With r2SCAN+rVV10, we obtain for ScNbTe4 (space group P-3m1) a net magnetic moment μ of 0.00 μB per atom.